Simulation summary

Formula & Symmetry & System & Theory & Remark & Result \\
\hline
Ru2IrCo & P-6m2 & Ni atom occupying an Ir lattice site (Ni_Ir), 25% Ni doping & DFT (PBEsol) & - & density of states within about 0.4 eV of the Fermi level 1.125 states/eV per atom; spin polarisation near the Fermi level 0.76 %; largest spin moment on one atom 0.920 μB \\
YZrN2 & P4/mmm & In atom occupying an Y lattice site (In_Y), 1-in-8 replacement & HSE06 hybrid DFT & - & density of states within about 0.4 eV of the Fermi level 0.180 states/eV per atom \\
TiCo3 & P63/mmc & (0001) surface, 18.5 Å film & r2SCAN meta-GGA & doubtful & net magnetic moment 0.74 μB/atom \\
technetium tribromide & Pmmn & W atom occupying a Tc lattice site (W_Tc), 12.5% W doping & HSE12s & - & density of states within about 0.4 eV of the Fermi level 0.405 states/eV per atom \\
dolerophanite (Cu2SO5) & - & Bi atom occupying a Cu lattice site (Bi_Cu) (4-fold site), 25% Bi doping & r2SCAN meta-GGA & - & net spin moment of the cell 1.999 μB; largest spin moment on one atom 0.624 μB \\
Hf2Ni2Ga & P4/mbm & (101) surface, 11.8 Å film & r2SCAN meta-GGA & - & work function 3.57 eV \\
(110)-oriented MnFe2PdNi2 surface & P4/mmm & 5.5-Å-thick slab & r2SCAN+rVV10 & - & surface energy 2.30 J/m2 \\
YSc3In2N6 & P3m1 & S atom occupying a N lattice site (S_N) (site 1 of 6), 1-in-24 replacement & HSE06 hybrid DFT & - & computed gap between filled and empty levels 0.000 eV \\
indium(I) selenide & P-3m1 & - & rMS-RPBEl & - & density of states within about 0.2 eV of the Fermi level 0.297 states/eV per atom; mean Fermi velocity 8.462 10⁵ m/s \\
Ga7P2As3Sb2 & R3m & - & DFT (PBEsol) & - & shear modulus (Hill average) 38.08 GPa; Young's modulus (Hill average) 95.69 GPa; elastic constant C11 120.1 GPa; elastic constant C12 42.30 GPa; elastic constant C13 32.25 GPa \\
(001)-oriented NiVO4 surface & C2/m & 12.0-Å-thick slab & HSE06 hybrid DFT & doubtful & ionization energy 7.00 eV \\
Y2Zr2N3 & C2/m & - & r2SCAN meta-GGA & - & bulk modulus 158 GPa \\